DFT results

Q: What does HSE06 ΔSCF on r²SCAN geometries give for a hydroxyl's O at interstitial H (charge -1; with two electrons trapped on metals) in amorphous InGaZnO4 (cooled at 270 K/ps) (remark: a learned potential made the glass; without the cell's charged background, about 0.2 eV higher per unit of positive charge; some sites may ionize in a larger cell; some sites aren't minima in HSE06; most sites include a lasting rearrangement of the glass; most sites are probably less stable than at charge +1)?
A: The chemical shift of the O 1s binding energy with respect to its average in the defect-free film, averaged over the 3 O atoms bound to 1 In and 1 Ga is 1.70 eV, the O 1s BE shift vs. the defect-free film's O mean (average of the 4 sites with 1 In, 1 Ga, and 1 Zn nearest neighbors) is 1.55 eV and the chemical shift of the O 1s binding energy with respect to its average in the defect-free film, averaged over the 4 O atoms bound to 1 In and 2 Zn is 1.13 eV.

Q: What does HSE06 ΔSCF on HSE06+D3(BJ) geometries give for an O atom (bonded to 1 H at 0.96 Å and 2 Al at 1.80 to 1.86 Å; 1.7 Å into the amorphous Al2O3 from the interface) in a stack of 1L MoS2 covered by amorphous Al2O3 (remark: atoms' shifts narrowly missed their lab check; one small model of the interface)?
A: The ΔEB(O 1s) referenced to the average line position inside the a-Al2O3 layer is 1.87 eV.

Q: What does r²SCAN ΔSCF give for an O atom (neighbours Ga at 1.94 Å (which has 5 O), Zn at 2.00 Å (5 O), In at 2.10 Å (5 O)) in amorphous InGaZnO_x (In/Ga/Zn molar ratio 2/1/1) (defect-free, quenched sample 1) (remark: not checked against measurements; a learned potential made the glass)?
A: The O 1s XPS binding energy shift vs. the mean over O atoms in the defect-free film is 0.23 eV.

Q: What does LAK ΔSCF on r²SCAN geometries give for an O atom (neighbours Zn at 1.88 Å (which has 3 O), Zn at 1.98 Å (4 O), Zn at 2.07 Å (4 O), In at 2.17 Å (6 O); 3.48 Å from the defect) at an O vacancy holding one H (charge -1; as H on metal; the missing O was bonded to 2 In and 2 Zn; nearest metals In at 1.7 Å, Zn at 1.9 Å, Zn at 2.0 Å, Zn at 2.6 Å and Zn at 3.3 Å) in amorphous InGaZnO_x (In/Ga/Zn molar ratio 1/1/2) (remark: not checked against measurements; a learned potential made the glass; it may ionize in a larger cell; metals trap two of the electrons, and in HSE06 such forms are almost never as stable as charge +1; includes a lasting rearrangement of the glass; without the cell's charged background, about 0.2 eV higher per unit of positive charge)?
A: The O 1s XPS binding energy shift vs. the mean over O atoms in the defect-free film is 0.16 eV.

Q: What does HSE06 ΔSCF on HSE06+D3(BJ) geometries give for an O atom (bonded to 3 Hf at 1.98 to 2.23 Å; 1.4 Å from the defect's centre; 4.5 Å into the amorphous HfO2 from the interface) at interstitial H (charge +1; 3.7 Å into the amorphous HfO2 from the interface) in a stack of 1L MoS2 covered by amorphous HfO2 (remark: atoms' shifts narrowly missed their lab check; one small model of the interface)?
A: The oxygen 1s binding energy minus its average over the interior of the amorphous HfO2 lacking the defect is 0.50 eV.

Q: What does HSE06 ΔSCF give for an O atom (bonded to 1 Si at 1.61 Å and 1 Hf at 1.98 Å with an angle of 124°; 3.6 Å from the defect's centre; 0.1 Å into the amorphous SiO2 from the interface) at an O vacancy (charge -2; 1.8 Å into the monoclinic HfO2 from the interface) in a stack of m-HfO2(001) on a-SiO2 (remark: atoms' shifts narrowly missed their lab check; one small model of the interface)?
A: The O 1s binding energy shift with respect to the same atom without the defect is -1.46 eV.

Q: What does r²SCAN ΔSCF give for an O atom (of a hydroxyl; neighbours Zn at 2.02 Å (which has 4 O), Zn at 2.05 Å (5 O); H at 0.971 Å; 0.97 Å from the defect) at an O vacancy holding two H (charge +2; as one H on metal and a hydroxyl; the missing O was bonded to 1 Ga and 3 Zn; nearest metals Ga at 1.9 Å, Zn at 1.9 Å, Zn at 2.1 Å, Zn at 2.8 Å and Zn at 3.3 Å) in a-GaZnO (Ga:Zn = 1:2) (remark: a learned potential made the glass; without the cell's charged background, about 0.2 eV higher per unit of positive charge)?
A: The O 1s XPS binding energy shift vs. the mean over O atoms in the defect-free film is 0.80 eV.

Task: estimate the HSE06 ΔSCF on r²SCAN geometries result for the N_O defect in m-HfO2 (charge -1, on the O site with 4 Hf at 2.14 to 2.25 Å, atom: O with 3 Hf at 2.02 to 2.15 Å and 1 N at 2.57 Å, 2.6 Å from the defect) (remark: such values missed their lab check).
Answer: O 1s BE shift referenced to the same crystallographic site in the pristine host -0.40 eV and O 1s XPS chemical shift vs. the mean of all oxygen sites in the defect-free crystal -0.66 eV

Q: What does HSE06 ΔSCF on r²SCAN geometries give for the B_Si-Zr_Si complex in low quartz (SiO2) (charge -1, atom: O with 1 B at 1.46 Å and 1 Zr at 1.89 Å, 1.5 Å from the defect) (remark: such values missed their lab check)?
A: The O 1s BE shift vs. pristine crystal is -3.02 eV.

Task: estimate the PBEsol ΔSCF on r²SCAN+rVV10 geometries result for an O atom (bonded to C, and to Ir of the surface) of intact adsorbed acetone on Ir(111), with a quarter layer of O in fcc hollows (2×2) (coverage 0.98 per nm²) (remark: not checked against measurements).
Answer: core-level O 1s binding-energy shift (relative to O bonded to C in gaseous acetone, after adding the adsorbate-free surface's work function) -0.14 eV

Q: What does r²SCAN ΔSCF on HSE06 geometries give for an O atom (bonded to 1 Ga at 1.81 Å, 1 Zn at 1.88 Å and 1 In at 2.16 Å; 1.7 Å into the amorphous InGaZnO4 from the interface) in a stack of Al2O3 on InGaZnO4 (both amorphous) (remark: atoms' shifts narrowly missed their lab check; one small model of the interface)?
A: The ΔEB(O 1s) referenced to the average line position inside the a-InGaZnO4 layer is -0.64 eV.

Task: estimate the LAK ΔSCF on r²SCAN geometries result for an O atom (neighbours Ga at 1.90 Å (which has 4 O), In at 2.11 Å (5 O), In at 2.25 Å (6 O), In at 2.33 Å (6 O)) in a-InGaO (In:Ga = 3:1) (defect-free, quenched sample 3) (remark: not checked against measurements; a learned potential made the glass).
Answer: O 1s XPS binding energy shift vs. the mean over O atoms in the defect-free film 0.49 eV

Task: estimate the RPBE ΔSCF on r²SCAN+rVV10 geometries result for an O atom (in C4H10AlO; bonded to C and Al, and to Rh of the surface) of reacted AlMe2(OiPr) (split into C4H10AlO (on Rh) and CH3 (on Rh)) on bare Rh(111) surface (coverage 1.01 per nm²) (remark: not checked against measurements; other products may be lower).
Answer: core-level O 1s binding-energy shift (relative to O bonded to C and Al in gaseous AlMe2(OiPr), after adding the adsorbate-free surface's work function) -0.80 eV

Task: estimate the PBEsol ΔSCF on r²SCAN geometries result for an O atom (bonded to 4 Zr at 2.13 to 2.34 Å; 4.5 Å into the monoclinic ZrO2(010) from the electrode's outer plane) in a stack of TiN(001)/m-ZrO2(010)/TiN(001) stack with 5.5 extra O atoms per nm² (remark: atoms' shifts narrowly missed their lab check; one small model of the interface; the shift's zero is unsure by a few tenths of an eV).
Answer: EB − ⟨EB⟩ for O 1s (average taken in monoclinic ZrO2(010), 3–5.5 Å from the metal) 0.31 eV, oxygen 1s chemical shift excluding final-state screening, referred to the average photoemission line in monoclinic-phase ZrO2(010) between 3 and 5.5 Å from the metal 0.26 eV and final-state (screening) contribution to the O 1s binding energy shift with respect to the average in monoclinic ZrO2(010) at 3–5.5 Å from the metal 0.05 eV

Q: What does PBEsol ΔSCF on r²SCAN geometries give for the Al_Y defect in cubic Y2O3 (charge 0, on the Y site with 6 O at 2.25 to 2.33 Å, atom: O with 3 Y at 2.15 to 2.18 Å, 2.8 Å from the defect) (remark: such values missed their lab check)?
A: The O 1s BE shift vs. pristine crystal is -0.48 eV.

Q: What does PBEsol ΔSCF on r²SCAN+rVV10 geometries give for an O atom (bonded to Mo, and to Zr of the surface) of intact adsorbed MoO2Cl2 on hydroxylated (-111) surface of monoclinic ZrO2 with 4.5 bridging OH groups per nm² (coverage 0.75 per nm²) (remark: not checked against measurements; a bond of the surface opens)?
A: The O 1s CLS vs. Mo-bonded O in gas-phase MoO2Cl2 is -2.79 eV.

Q: What does PBEsol ΔSCF on HSE06 geometries give for an O atom (bonded to 2 Si at 1.60 to 1.62 Å with an angle of 143°; 3.8 Å from the defect's centre; 0.1 Å into the Si from the interface) at N on Si's site with added H (charge 0; 3.5 Å into the Si from the interface) in a stack of SiO2 film on the Si(001) substrate (remark: atoms' shifts narrowly missed their lab check; one small model of the interface)?
A: The O 1s binding energy shift with respect to the same atom without the defect is -0.04 eV, the initial-state O 1s binding energy shift relative to the same atom in the defect-free structure is -0.13 eV and the core-hole screening contribution to the O 1s shift with respect to the same atom in the absence of the defect is 0.09 eV.

Task: estimate the r²SCAN ΔSCF on r²SCAN+rVV10 geometries result for an O atom (in CO; bonded to C) of reacted Mo(CO)6 (split into C5MoO5 (on Co) and CO (on Co)) on bare Co(0001) surface (coverage 1.19 per nm²) (remark: not checked against measurements; other products may be lower).
Answer: O 1s XPS chemical shift (work function of the adsorbate-free surface added) from O bound to C in gas-phase molybdenum hexacarbonyl -4.01 eV, initial-state part of the O 1s shift (relative to O bonded to C in gaseous hexacarbonylmolybdenum, after adding the adsorbate-free surface's work function) -0.93 eV and final-state (screening) part of the O 1s shift (relative to O bonded to C in gaseous hexacarbonylmolybdenum, after adding the adsorbate-free surface's work function) -3.08 eV

Task: estimate the r²SCAN ΔSCF result for the C_O defect in rutile SnO2 [P42/mnm] (charge +2, atom: O with 1 C at 1.28 Å and 2 Sn at 2.14 to 2.43 Å, 1.3 Å from the defect) (remark: such values missed their lab check).
Answer: O 1s BE shift vs. pristine crystal 2.87 eV, initial-state component of the oxygen 1s XPS chemical shift, referenced to the defect-free host 2.58 eV and final-state term of the O 1s CLS (referenced to the defect-free bulk) 0.29 eV

Task: estimate the HSE06 ΔSCF on r²SCAN geometries result for an O atom (neighbours Ga at 1.86 Å (which has 4 O), Ga at 1.89 Å (5 O), Ga at 1.98 Å (4 O); 2.69 Å from the defect) at interstitial H (charge -1; as H on metal; nearest metals Ga at 1.6 Å, Ga at 2.3 Å, Ga at 2.6 Å, Ga at 2.7 Å and Ga at 3.1 Å) in Ga2O3 (amorphous) (remark: not checked against measurements; a learned potential made the glass; usually not the lowest form at this charge; includes a lasting rearrangement of the glass; without the cell's charged background, about 0.2 eV higher per unit of positive charge).
Answer: O 1s XPS binding energy shift vs. the mean over O atoms in the defect-free film 0.25 eV

Task: estimate the HSE06 ΔSCF on r²SCAN+rVV10 geometries result for an O atom (in ClMoO2; bonded to Mo, and to Al of the surface) of reacted MoO2Cl2 (split into ClMoO2 (on Al and N) and Cl (on Al)) on bare, unpassivated (10-10) AlN (coverage 1.08 per nm²) (remark: not checked against measurements; other products may be lower).
Answer: O 1s CLS vs. Mo-bonded O in gas-phase MoO2Cl2 -3.29 eV

Q: What does r²SCAN ΔSCF give for an O atom (neighbours Ga at 1.89 Å (which has 4 O), Zn at 1.95 Å (4 O), Ga at 1.95 Å (5 O); 2.87 Å from the defect) at an O vacancy (charge +2; the missing O was bonded to 1 In, 1 Ga and 2 Zn; nearest metals Zn at 2.6 Å, Zn at 2.9 Å, Ga at 3.1 Å, In at 3.1 Å and In at 3.4 Å) in amorphous InGaZnO_x (In/Ga/Zn molar ratio 3/1/2) (remark: not checked against measurements; a learned potential made the glass; includes a lasting rearrangement of the glass; without the cell's charged background, about 0.2 eV higher per unit of positive charge)?
A: The O 1s XPS binding energy shift vs. the mean over O atoms in the defect-free film is 0.07 eV.

Task: estimate the r²SCAN ΔSCF result for the O atom (of those within 4 Å) whose 1s level changes most at an O vacancy holding one H (charge +1) in amorphous In2O3 (remark: not checked against measurements; a learned potential made the glass; without the cell's charged background, about 0.2 eV higher per unit of positive charge; some sites include a lasting rearrangement of the glass).
Answer: mean O 1s binding energy of 12 sites minus that of all O atoms in the defect-free film 0.05 eV, O 1s chemical shift with respect to the average O 1s binding energy in the defect-free film, lowest of 12 sites -0.40 eV, O 1s BE shift vs. the defect-free film's O mean (highest of 12 sites) 0.55 eV, mean O 1s core-level binding-energy shift over the 7 sites bonded to 3 In (relative to the O mean in the defect-free film) -0.09 eV and mean O 1s core-level binding-energy shift over the 5 sites bonded to 4 In (relative to the O mean in the defect-free film) 0.25 eV

Q: What does PBEsol ΔSCF on HSE06 geometries give for an O atom (bonded to 2 Al at 1.81 to 1.92 Å and 2 Zn at 1.99 to 2.08 Å; 3.0 Å from the defect's centre; 0.2 Å into the amorphous Al2O3 from the interface) at C on O's site with added H (charge -1; 1.6 Å into the amorphous InGaZn4O7 from the interface) in a stack of Al2O3 on InGaZn4O7 (both amorphous) (remark: atoms' shifts narrowly missed their lab check; one small model of the interface; a lower structure may be missing; includes this model's interface dipole)?
A: The oxygen 1s binding energy minus its average over the interior of the amorphous InGaZn4O7 lacking the defect is 0.02 eV, the O 1s binding energy shift due to initial-state effects, relative to the line averaged over the interior of the amorphous InGaZn4O7 before the defect is introduced is -0.75 eV and the core-hole screening part of the oxygen 1s XPS peak shift from the mean position inside the defect-free amorphous InGaZn4O7 layer is 0.77 eV.

Q: What does PBEsol ΔSCF on r²SCAN geometries give for the Cu_Zn-H_i complex in B4 ZnO (charge 0, atom: O with 1 H at 0.99 Å and 3 Zn at 2.03 to 2.04 Å, 1.0 Å from the defect) (remark: such values missed their lab check)?
A: The O 1s BE shift vs. pristine crystal is 1.46 eV.

Q: What does PBEsol ΔSCF on r²SCAN geometries give for the C_Ge-O_i complex in alpha-Ge (at the measured lattice, charge 0, atom: O with 2 Ge at 1.77 to 1.80 Å, part of the defect) (remark: such values missed their lab check; one k-point can split like atoms by about 0.3 eV)?
A: The O 1s core-level shift with respect to the oxygen interstitial in the 0 charge state is 0.09 eV.

Task: estimate the LAK ΔSCF on r²SCAN geometries result for an O atom (of a hydroxyl; neighbours Ga at 1.89 Å (which has 4 O), Ga at 2.00 Å (5 O); H at 0.973 Å; 0.97 Å from the defect) at an O vacancy holding two H (charge +2; as one H on metal and a hydroxyl; the missing O was bonded to 4 Ga; nearest metals Ga at 1.8 Å, Ga at 2.0 Å, Ga at 2.2 Å, Ga at 2.2 Å and Ga at 3.3 Å) in a-InGaO (In:Ga = 1:2) (remark: a learned potential made the glass; without the cell's charged background, about 0.2 eV higher per unit of positive charge).
Answer: O 1s XPS binding energy shift vs. the mean over O atoms in the defect-free film 2.08 eV

Task: estimate the LAK ΔSCF on r²SCAN geometries result for an O atom (neighbours In at 2.09 Å (which has 5 O), In at 2.12 Å (5 O), In at 2.20 Å (6 O); H at 2.30 Å; 2.3 Å from the defect) at interstitial H (charge -1; as H on metal; nearest metals Zn at 1.6 Å, In at 1.9 Å, In at 2.4 Å, In at 3.1 Å and In at 3.2 Å) in amorphous In-Ga-Zn oxide (In:Ga:Zn = 4:2:3) (remark: not checked against measurements; a learned potential made the glass; usually not the lowest form at this charge; includes a lasting rearrangement of the glass; without the cell's charged background, about 0.2 eV higher per unit of positive charge).
Answer: O 1s XPS binding energy shift vs. the mean over O atoms in the defect-free film -0.85 eV

Q: What does HSE06 ΔSCF on r²SCAN geometries give for the v_O defect in ordered Hf0.5Zr0.5O2 [Pc] (polar orthorhombic phase, Hf and Zr in alternate (001) planes, charge 0, on the O site with 2 Hf at 2.12 to 2.24 Å and 2 Zr at 2.15 to 2.26 Å, atom: O with 2 Hf at 2.10 to 2.17 Å and 2 Zr at 2.17 to 2.33 Å, 2.4 Å from the defect) (remark: such values missed their lab check)?
A: The O 1s BE shift referenced to the same crystallographic site in the pristine host is 0.08 eV and the O 1s XPS chemical shift vs. the mean of all oxygen sites in the defect-free crystal is 0.33 eV.

Q: What does r²SCAN ΔSCF on HSE06 geometries give for an O atom (bonded to 1 Si at 1.60 Å and 2 Zr at 2.09 to 2.25 Å; 0.2 Å into the amorphous ZrO2 from the SiO2/ZrO2 interface nearest the channel's lower face) in a stack of ZrO2/SiO2 on Si(001) (remark: atoms' shifts narrowly missed their lab check; one small model of the interface; includes this model's interface dipole)?
A: The O 1s core-level shift relative to the mean binding energy inside the amorphous SiO2 on the channel's top face is -0.70 eV.

Q: What does LAK ΔSCF on r²SCAN geometries give for an O atom (neighbours Zn at 2.07 Å (which has 4 O), In at 2.13 Å (5 O), In at 2.14 Å (5 O), In at 2.14 Å (5 O); 2.26 Å from the defect) at an O vacancy (charge +2; the missing O was bonded to 4 In; nearest metals In at 2.3 Å, In at 2.3 Å, In at 2.3 Å, In at 2.5 Å and In at 3.3 Å) in amorphous In-Zn oxide (In:Zn = 1:1) (remark: not checked against measurements; a learned potential made the glass; the structure isn't a minimum in HSE06; includes a lasting rearrangement of the glass; without the cell's charged background, about 0.2 eV higher per unit of positive charge)?
A: The O 1s XPS binding energy shift vs. the mean over O atoms in the defect-free film is 0.53 eV.

Q: What does PBEsol ΔSCF on HSE06 geometries give for an O atom (bonded to 1 Al at 1.77 Å and 1 Ga at 1.80 Å with an angle of 116°; 1.8 Å from the defect's centre; 0.1 Å into the amorphous Al2O3 from the interface) at a Ga dangling bond (backed by two As and one O) (charge +1; 0.9 Å into the In0.5Ga0.5As from the interface) in a stack of Al2O3 on cation-terminated In0.5Ga0.5As(001) (remark: atoms' shifts narrowly missed their lab check; one small model of the interface; the alloy is an ordered stand-in)?
A: The oxygen 1s binding energy minus its average over the interior of the amorphous Al2O3 lacking the defect is -0.90 eV, the O 1s binding energy shift due to initial-state effects, relative to the line averaged over the interior of the amorphous Al2O3 before the defect is introduced is 0.51 eV and the core-hole screening part of the oxygen 1s XPS peak shift from the mean position inside the defect-free amorphous Al2O3 layer is -1.41 eV.